First-principles data

We ran r2SCAN on Pd2AgAl8 (space group C2/m, #12) and found that its N(EF) is 0.20 per eV per atom.